DFT results

| formula | symmetry | functional | result |
|---|---|---|---|
| Tl5PS4Cl2 | #38 | r²SCAN+rVV10 | me* along b 0.33 m_e; me*[100] 0.43 m_e; effective electron mass in the c direction 0.76 m_e |
| Li4CrPu3S8 | #166 | r²SCAN | magnitude of ms(Cr) with SOC 3.13 μ_B; magnitude of ms(Pu) with SOC 4.47 μ_B; total spin moment (SOC included) 17.55 μB per formula unit |
| C12H12Br2CdN2O2 | P-1 | r²SCAN+rVV10 | electric field gradient Vzz at N -4.95 ×10²¹ V/m²; EFG asymmetry (N) 0.85; magnitude of CQ(N) 2.44 MHz; highest NQR transition frequency for N 2.35 MHz; electric field gradient Vzz at Cd -3.06 ×10²¹ V/m²; EFG asymmetry (Cd) 0.50 |
| Ta2WMn | #51 | r²SCAN | ρλ figure of merit along the worst transport axis 13.3 ×10⁻¹⁶ Ω m² |
| Na6CoBr6Cl2 | #166 | r²SCAN+U+rVV10 | magnitude of CQ(Br) 80.2 MHz; highest NQR transition frequency for Br 40.2 MHz; electric field gradient Vzz at Cl -0.054 ×10²¹ V/m²; EFG asymmetry (Cl) 0.00; magnitude of CQ(Cl) 0.107 MHz; highest NQR transition frequency for Cl 0.053 MHz |
| Ti3TaZn2 | Pmmm | r²SCAN | K0 124 GPa |
| CuHgPtO4 | #74 | r²SCAN | nearest-neighbour Cu–O distance 1.97 angstrom; nearest-neighbour Pt–O distance 2.02 angstrom; nearest-neighbour Hg–O distance 2.24 angstrom |
| BaSb2As | #12 | HSE | theoretical band gap with SOC 0.00 eV |
| CaBi2 | #141 | r²SCAN+rVV10 | width of the hyperbolic frequency range 0.14 eV; mean imaginary dielectric constant ε₂ due to interband transitions at wavelengths of 800 to 2500 nm 35 |
| Rh3CuIn2 | P4/mmm | r²SCAN | color coordinate L* 79; a* -1; b* 3; CIELAB chroma C* 3 |
| C8HKN4O2 | P21/c | r²SCAN+rVV10 | electric field gradient Vzz at K 0.33 ×10²¹ V/m²; EFG asymmetry (K) 0.82; magnitude of CQ(K) 0.475 MHz; highest NQR transition frequency for K 0.263 MHz; electric field gradient Vzz at H 3.29 ×10²¹ V/m²; EFG asymmetry (H) 0.13 |
| In5Ga6 | #12 | r²SCAN | formation energy 0.07 eV atom⁻¹ |
| ZrTa2 | Fd-3m | r²SCAN | mean Bader basin volume V_Bader of Zr 16.5 Å3; mean Bader basin volume V_Bader of Ta 22.1 Å3 |
| Rb2NiWS4 | #70 | r²SCAN+rVV10 | energy separation between the two highest valence bands 0.15 eV |
| MnAuZn | #189 | r²SCAN | total magnetic moment per atom 1.35 Bohr magnetons per atom |
| Fe2Pt | #12 | r²SCAN | nearest-neighbour Fe–Pt distance 2.61 angstrom |
| RbGdCu2P2 | #164 | r²SCAN | cell volume per atom 21.2 Å³/atom |
| Tl3UPu2Te6 | #12 | r²SCAN+rVV10 | energy above the convex hull 0.0 meV atom⁻¹; crystal binding energy relative to isolated atoms 3.94 eV atom⁻¹; crystal density 8.18 g cm⁻³; formation energy E_f calculated with spin–orbit coupling (SOC) -0.920 eV atom⁻¹ |
| AgZrSi2O7 | #5 | r²SCAN | paramagnetic Curie–Weiss temperature -25 K |
| HgPdBr6 | C2/m | r²SCAN+rVV10 shifted to the HSE06 gap | theoretical onset–gap separation (E_onset − E_gap) 0.35 eV; optical absorption edge at 10 μm⁻¹ (direct transitions only) 1.70 eV; α at 589 nm (direct transitions only) 48 per μm; η_max of an ideal 0.5 μm thick solar cell (direct transitions only) 23.2 % |
| FrCe(SO4)2 | #147 | r²SCAN+U | energy above the convex hull 0.0 meV atom⁻¹; crystal density 3.97 g cm⁻³ |
| Ca2Pt3ZnAl4 | P-4m2 | r²SCAN | nearest-neighbour Pt–Al distance 2.50 angstrom; nearest-neighbour Zn–Al distance 2.53 angstrom; nearest-neighbour Ca–Al distance 3.22 angstrom |
| CuAu2Zn6 | #71 | r²SCAN | reflectance (λ = 450 nm) 63 %; reflectance (λ = 550 nm) 81 %; reflectance (λ = 633 nm) 84 %; reflectance (λ = 650 nm) 84 % |
| Sr2Au3Ga2 | #63 | r²SCAN | number of electrons in occupied 5d states per Au atom 9.7; occupied Au 5d band centre relative to EF -4.92 eV; number of electrons in occupied 4s states per Ga atom 1.4; occupied Ga 4s band centre relative to EF -6.15 eV; number of electrons in occupied 4p states per Ga atom 2.5; occupied Ga 4p band centre relative to EF -3.01 eV |